formula & system & functional & remark & isotropic hf interaction constant a of ⁶⁹Ga [MHz] & Ga-69 dipolar hyperfine constant A_dip (A∥ = A_iso + 2A_dip) [MHz] \\
\hline
GaN & Tc dopant on a Ga site, charge +1, spin 1/2, about Cs symmetry, nucleus: Ga with 4 N at 1.94 to 1.98 Å, 3.26 Å from the atom with the most spin & PBEsol on HSE06 geometries & the isotropic part lacks core polarization & 59.5 & 5.07 \\